Computed values

Within r2SCAN, an Y atom inserted into amorphous Pd<sub>80</sub>Si<sub>20</sub> (relaxed from the largest voids, site-averaged) (remark: this method missed its lab check; a learned potential made the glass; single hops understate the barrier to diffusion) is found to have a lowest barrier for a single hop of 0.93 eV. an Na atom inserted into amorphous W<sub>64</sub>B<sub>20</sub>N<sub>16</sub> (relaxed from the largest voids, site-averaged) was studied in r2SCAN (remark: this method missed its lab check; a learned potential made the glass; single hops understate the barrier to diffusion), where its lowest barrier for a single hop equals 1.54 eV and its saddle-point solution energy of the lowest-barrier hop vs. bulk Na equals 4.09 eV. an extra Zr atom in amorphous Ti38B25N37 (relaxed from the largest voids, mean over sites) was studied in RPBE on r²SCAN geometries (remark: the same calculation in r2SCAN missed its lab check; a learned potential made the glass; some hops don't start from their lowest state; other atoms move most in some hops; single hops understate the barrier to diffusion), where its lowest barrier for a single hop equals 1.47 eV and its saddle-point solution energy of the lowest-barrier hop vs. bulk Zr equals 0.38 eV.